- TiMo4Cr3N8 [P3m1], at 2 GPa: r²SCAN electronic DOS in a window of about ±0.4 eV centered on the Fermi energy 0.533 states/eV per atom